| compound | case | method | remark | result |
|---|---|---|---|---|
| short-circuited TaN(111)/Hf0.5Zr0.5O2(001)/TaN(111) capacitor with a polar Pca2_1 film and Ta-terminated electrodes | 8 cation planes thick, ordered alloy, rock-salt TaN strained to fit the film, abrupt single-domain model, polarization counted from cubic fluorite, with 1/2 H added for each outermost cation at its top interface, polarized toward the top interface, at the interface that the polarization points away from | r2SCAN+rVV10 | not checked against measurements; an electrode reconstructed | area-normalised count of contacts from film oxygen to electrode tantalum 22.7 per nm²; minimum distance between O in the film and Ta in the electrode 2.12 Å; mean contact distance d(O_film–Ta_electrode) 2.18 Å; area-normalised count of contacts from film zirconium to electrode tantalum 13.9 per nm²; minimum distance between Zr in the film and Ta in the electrode 2.90 Å; mean contact distance d(Zr_film–Ta_electrode) 3.46 Å |
| (001)-oriented ferroelectric Hf0.5Zr0.5O2 film (Pca2_1) sandwiched between short-circuited TaC(001) electrodes | 8 cation planes thick, ordered alloy, rock-salt TaC strained to fit the film, abrupt single-domain model, polarization counted from cubic fluorite, at the interface that the polarization points away from | r2SCAN+rVV10 | not checked against measurements; the electrode is strained by up to 5.3%; the film reconstructed here | area-normalised count of contacts from film oxygen to electrode tantalum 9.5 per nm²; minimum distance between O in the film and Ta in the electrode 2.07 Å; mean contact distance d(O_film–Ta_electrode) 2.11 Å; area-normalised count of contacts from film hafnium to electrode carbon 3.8 per nm²; minimum distance between Hf in the film and C in the electrode 2.29 Å; mean contact distance d(Hf_film–C_electrode) 2.56 Å |